* (100) CdTe₃ surface [Im-3m]: r2SCAN+rVV10 workfunction 5.24 eV
* (100) LiScAu surface [Cmcm]: r2SCAN+rVV10 workfunction 3.59 eV
* niobium(IV) carbide (NbC) [P6₃/mmc], (10-10) facet: r2SCAN workfunction 3.85 eV; vs expt.: NbC (Fm-3m): work function = 3.8 eV
* titanium digermanide (TiGe₂) [P6₂22], (10-10) facet: r2SCAN workfunction 3.98 eV
* (2-1-16) Nb₃BN surface [R-3]: r2SCAN workfunction 3.88 eV
* (001) KBa₃Hf₂Nb₂O₁₂ surface [P4/mmm]: r2SCAN+rVV10 workfunction 1.71 eV
* (20-21) Zr₃S₂ surface [P6₃/mmc]: r2SCAN workfunction 4.05 eV
* (103) NdPdSb₂ surface [P4/nmm]: r2SCAN workfunction 4.09 eV
* (311) Pd₃Se₄ surface [Fd-3m]: r2SCAN+rVV10 workfunction 5.46 eV
* MgTiB4 [P6/mmm], (0001) surface: r2SCAN workfunction 3.55 eV
* bismuth monophosphide (BiP) [C2/m], (10-1) facet: PBEsol workfunction 4.30 eV
* Ti3AlN [Cmcm], (130) surface: r2SCAN workfunction 3.94 eV
* (11-24) LiZnGa surface [P6₃/mmc]: r2SCAN workfunction 3.84 eV
* (331) Rh₂Ge surface [Fm-3m]: r2SCAN workfunction 4.84 eV
* (12-31) V₃B₇ surface [P6/m]: r2SCAN workfunction 4.79 eV
* MnFeNi2B4 [Imm2], (110) surface: r2SCAN workfunction 5.17 eV
* BaRu2Sb2 [I4/mmm], (001) surface: r2SCAN workfunction 1.60 eV
* (112) Mn₆AlSi surface [P4/mmm]: r2SCAN workfunction 4.59 eV
* (100) NaW₂O₄I₄Cl surface [Cc]: r2SCAN+rVV10 workfunction 5.41 eV
* (110) Ca₂InGa surface [Fm-3m]: PBEsol workfunction 3.16 eV
* (010) Zr₉S surface [Fddd]: r2SCAN workfunction 3.42 eV
* (10-1) MnFeSi₂ surface [P2₁]: r2SCAN workfunction 4.98 eV
* Os3IrB4 [P-6m2], (11-20) surface: r2SCAN workfunction 5.03 eV
* (11-20) HfTa₃N₄ surface [P-6m2]: r2SCAN workfunction 4.51 eV